tetragonal ordered SnMgS₁.₅Te₀.₅ [P4mm] by PET-OMat-S (machine-learned potential) → volume 26.4 Å³/atom
orthorhombic TaWMo₂Ge₄Si₄ [Imm2] by GGA-PBEsol → energy of formation -0.34 eV/atom